DFT results

BaHfSe₃ [No. 2], (011) slab; r2SCAN+rVV10; VBM depth below vacuum 4.5 eV
BaMg(SeO₃)₂ [No. 14], (001) slab; r2SCAN+rVV10; VBM depth below vacuum 6.1 eV
CsSmSiS4 [P212121], (001) surface; r2SCAN+rVV10 (remark: 4f levels left out); VBM depth below vacuum 4.1 eV
CsBS₂ [No. 71], (110) slab; DFT (r2SCAN); VBM depth below vacuum 5.1 eV
BiScO₄ [No. 109], (100) slab; r2SCAN+rVV10; VBM depth below vacuum 7.4 eV
Cd₅Te₄Se [No. 156], (112̄0) slab; DFT (r2SCAN); VBM depth below vacuum 5.6 eV
BaCaFeF₇ [No. 14], (121̄) slab; r2SCAN+U; VBM depth below vacuum 8.0 eV
Fe11O12 [P-1], (20-1) surface; r2SCAN+U; VBM depth below vacuum 4.1 eV
Ba2Ru3O10 [C2/m], (001) surface; DFT (r2SCAN); VBM depth below vacuum 5.2 eV
double perovskite Ba₂MnMoO₆, (110) slab; DFT (r2SCAN); VBM depth below vacuum 4.2 eV
InMoO₄ [No. 65], (010) slab; DFT (r2SCAN); VBM depth below vacuum 5.0 eV
KNaGeO₃ [No. 33], (010) slab; DFT (r2SCAN); VBM depth below vacuum 4.0 eV